W [No. 229], W-site Ni impurity at the edge dislocation (b = 1/2⟨111⟩), b = 1/2⟨111⟩, line direction ⟨112⟩, slip plane (110), defect spacing of 7.7 Å along the line / PBEsol / distance between Ni and its closest neighboring atom in the bulk 2.72 Å / Löwdin partial charge of Ni in bulk material 0.48 e
GaAs [No. 216], Ni_i at the As-terminated core of the 90° Shockley partial, Burgers vector 1/6⟨112⟩, line along ⟨110⟩, glide plane (111), core structure: glide set, with the double-period reconstruction, one defect per 16.0 Å of line / r2SCAN / nearest-neighbor distance of Ni at the dislocation core, charge state -1 2.23 Å / Löwdin Q(Ni), core site, charge state -1 0.65 e / Hirshfeld μ(Ni), core site, charge state -1 0.53 Bohr magnetons / core-centre distance of the minimum-energy site, charge -1 1.4 Å / Voronoi excess volume, before segregation, of its most favourable core site at charge -1 1.8 %
Ni atom inserted into amorphous Si3N4, charge 0 e, most stable site in each amorphous cell, cell-averaged / r2SCAN (remark: this method missed its lab check; a learned potential made the glass; the guest binds to a flaw of the glass in some cells) / minimum interatomic distance to Ni 1.95 Å
Co [No. 194], Ni substituting for Co at the basal ⟨a⟩ edge dislocation, slip vector 1/3⟨11-20⟩, slip plane (0001), line sense along ⟨1-100⟩, linear defect density 1 per 8.7 Å / RPBE / distance between Ni and its closest neighboring atom in the bulk 2.5 Å / Löwdin partial charge of Ni in bulk material 0.23 e / Hirshfeld magnetic moment of Ni in the bulk 0.71 Bohr magnetons
Ni atom inserted into amorphous CaMgSi2O6, charge -1 e, most stable site in each amorphous cell, cell-averaged / r2SCAN (remark: this method missed its lab check; a learned potential made the glass) / minimum interatomic distance to Ni 1.85 Å
GaN [No. 186], interstitial Ni at the threading mixed (a+c) dislocation, slip vector 1/3⟨11-23⟩, slip plane (1-100), line sense [0001], minimum-energy core found, single defect in a cell 10.4 Å long along the line / r2SCAN / nearest-neighbor distance of Ni at the dislocation core, charge state +1 1.92 Å / Löwdin Q(Ni), core site, charge state +1 1.03 e / Hirshfeld μ(Ni), core site, charge state +1 0.66 Bohr magnetons / core-centre distance of the minimum-energy site, charge +1 4.2 Å / Voronoi excess volume, before segregation, of its most favourable core site at charge +1 9.5 %